Computed values

- RhPt$_{4}$Cu$_{7}$ (space group P-3m1): MN12-L density of states within about 0.4 eV of the Fermi energy 0.521 states/eV per atom
- SrCaAg (space group I4mm), (100) face, thickness t = 7.6 Å: EV93 theoretical band gap 0.0 eV
- ordered Hf$_{0.5}$Zr$_{0.5}$GeAs (space group P4mm): DFT-r2SCAN a 3.672 Å, c-axis length 8.320 Å
- W2CoPt (space group I4/mmm): PBEsol+DMFT largest persistent d-electron local moment in the paramagnet 0.282 μB, largest equal-time local magnetic moment of any d shell 1.491 μB, effective mass enhancement 1.244
- LiAuC$_{2}$ (space group P-6m2), (11-20) face, thickness t = 9.4 Å: DFT-r2SCAN theoretical direct gap E$_{g}$,dir 1.440 eV
- SrB2C2 (space group P4/mbm), (100) surface, 10.8 Å film: DFT-r2SCAN theoretical direct gap E$_{g}$,dir 1.091 eV
- Ba$_{5}$Ga$_{5}$Sn (space group P-6m2), Hf$_{Ba}$ (14-fold site), 1 out of 15: DFT-PBEsol substitution energy 1.8 eV
- In$_{2}$AlAs$_{2}$Sb (space group Cm), (010) face, thickness t = 10.8 Å: optB86b-vdW EA 4.1 eV
- Hf$_{6}$ZrTi$_{2}$ (space group P6/mmm), (10-10) face, thickness t = 8.4 Å: DFT-HSE06 E$_{vac}$ − E$_{F}$ 3.3 eV
- LaYRu$_{2}$Pb$_{2}$Si$_{2}$ (space group P-1): r2SCAN+rVV10 theoretical band gap 0.0 eV
- TiRu$_{2}$Ni$_{3}$Al$_{4}$ (space group P4mm), (110) face, thickness t = 8.4 Å: SevenNet-l3i5 (machine-learned potential) specific surface energy 1.8 J/m²
- tetragonal Cu$_{2}$CdGeSe$_{4}$, Pb$_{Cd}$, 1 out of 4: r2SCAN+rVV10 theoretical E$_{gap}$ (HOMO-LUMO) 0.000 eV
- RbGeFBr$_{2}$ (space group P2$_{1}$/m), Ga$_{Ge}$, 1 out of 6: DFT-PBEsol total magnetization of the cell 1 μB, largest local spin magnetic moment μ$_{spin}$ 0.150 μB
- Au$_{2}$InSn (space group Pmmn), (100) face, thickness t = 8.5 Å: DFT-HSE06 density of states within about 0.2 eV of the Fermi energy 0.385 states/eV per atom
- Y3AlC3 (space group Pmma), Cd substituting for Al, 1 in 4: DFT-r2SCAN a 7.072 Å, lattice parameter b 3.575 Å, c-axis length 10.07 Å, mean dopant–nearest-neighbour distance 2.301 Å, change in average atomic volume 1.087 %
- Li$_{2}$SrGeS$_{4}$ (space group I-42m), (100) face, thickness t = 13.0 Å: DFT-r2SCAN (remark: doubtful: it includes the strain energy of another functional's geometry) specific surface energy 0.5 J/m²
- ordered Ta$_{0.125}$Nb$_{0.875}$As$_{0.375}$P$_{0.625}$ (space group C2), V$_{Nb}^{0}$ (site 1 of 4), 32-atom simulation cell, with respect to the elemental phases: DFT-HSE06 (remark: doubtful: it includes the strain energy of another functional's geometry) defect formation enthalpy ΔH$_{f}$ 4.8 eV
- YTiGe (space group I4/mmm), (100) face, thickness t = 6.0 Å: HSE12 E$_{vac}$ − E$_{F}$ 3.7 eV
- Sc$_{2}$Pd$_{2}$Ag (space group P4/mbm), Sc$_{Ag}^{0}$, 30-site supercell: DFT-PBEsol density of states within about 0.4 eV of the Fermi energy 0.708 states/eV per atom
- Sr$_{3}$Mg$_{2}$In$_{9}$ (space group C2/m): vdW-DF-cx density of states within about 0.4 eV of the Fermi energy 0.407 states/eV per atom
- Mg$_{3}$RhCu$_{2}$, thin (110)-oriented layer, thickness of about 9 Å, with substitution of the outermost Mg by Ag: WC theoretical band gap 0.0 eV
- Ti$_{3}$Mo$_{3}$Ge$_{2}$Si (space group P31m), V$_{Ge}^{0}$, 27-atom simulation cell, with respect to the elemental phases: DFT (LDA) (remark: doubtful: it includes the strain energy of another functional's geometry) defect formation enthalpy ΔH$_{f}$ 3.6 eV
- V$_{2}$GaC (space group R-3m), (11-20) face, thickness t = 8.7 Å: MS0 E$_{vac}$ − E$_{F}$ 3.9 eV
- Ca$_{2}$BiS (space group R-3m), (11-20) face, thickness t = 8.0 Å: optPBE-vdW (remark: doubtful: it includes the strain energy of another functional's geometry) specific surface energy 0.8 J/m²
- Y7AuO12 (space group P1), close pair: PBE0 theoretical widest gap in the density of states around E$_{F}$ 4.123 eV, theoretical E$_{gap}$ (HOMO-LUMO) 4.123 eV
- LuTaO$_{4}$ (space group I4$_{1}$/a): revTPSS m$_{h}$* (harmonic average over directions) 1.933 m0
- Pt$_{2}$Au$_{3}$Ag$_{2}$ (space group C2/m), (001) face, thickness t = 17.0 Å: HSE03 density of states within about 0.2 eV of the Fermi energy 0.330 states/eV per atom
- Ti3MoCu2 (space group P4/mmm), (110) surface, 8.9 Å film: r2SCAN+SOC theoretical band gap 0.0 eV
- CaIn$_{2}$PbCl$_{6}$ (space group R3), Xe$_{i}^{0}$, 30-site supercell: DFT-r2SCAN greatest distance moved by any host atom 3.053 Å
- Ba$_{2}$SO$_{5}$ (space group C2): DFT-r2SCAN E$_{f}$ -1.8 eV atom⁻¹
- CrFe2Pt9 (space group P4/mmm), neutral Fe vacancy, 48-atom cell: DFT-r2SCAN (remark: not the ground state) density of states within about 0.4 eV of the Fermi energy 0.828 states/eV per atom, degree of spin polarisation around E$_{F}$ 16.54 %, total magnetization of the cell 46.47 μB, largest local spin magnetic moment μ$_{spin}$ 3.618 μB
- La$_{2}$Ir$_{2}$Ni (space group Immm), (100) face, thickness t = 8.5 Å: r2SCAN+rVV10 specific surface energy 1.6 J/m²